DFT results

MnIr3 (Pm-3m, No. 221) | SOGGA | magnetic moment per atom: 0.5 μB/atom
NpO2 (111) (Fm-3m, No. 225), slab thickness = 12.3 Å | GGA-PBEsol | magnetic moment per atom: 1.0 μB/atom
VOF (100) (P4_12_12, No. 92), slab thickness = 9.2 Å | HSE | magnetic moment per atom: 0.7 μB/atom
Zr7TiCo2Ag6 (I4mm, No. 107) | r²SCAN (remark: doubtful: the cells may be in different spin or electronic states, so their differences needn't come from the stated change) | magnetic moment per atom: 0.1 μB/atom